Computed values

## alpha-Si3N4 (P31c), K on Si's site, on the 6c site with 4 N neighbours at a mean 1.74 Å
DD-RSH-CAM results
remark: this charge state isn't settled
closest potassium–nitrogen distance, charge state -2: 2.50 angstrom
displacement of K from the lattice site in charge state -2: 2.24 angstrom
closest potassium–nitrogen distance, charge state -3: 2.48 angstrom
displacement of K from the lattice site in charge state -3: 2.35 angstrom

## ordered In0.125Al0.875N (#8), In-site K (K_In), alloy with an ordered atomic arrangement
DD-RSH-CAM results
closest potassium–nitrogen distance, charge state -1: 2.26 angstrom
displacement of K from the lattice site in charge state -1: 0.23 angstrom
closest potassium–nitrogen distance, charge state -2: 2.34 angstrom
displacement of K from the lattice site in charge state -2: 0.18 angstrom